Computed values

r2SCAN on HSE06 geometries run on aluminum nitride, N interstitial complexed with a Si dopant on an Al site, charge +1, spin 1/2, about Cs symmetry, nucleus: Al with 4 N at 1.87 to 1.88 Å, 3.7 Å from the atom with the most spin, mean of 2 alike finished: quadrupole coupling eQVzz/h of ²⁷Al = 2.42 MHz, net spin on the atom (in its Voronoi cell) = 0.001 electrons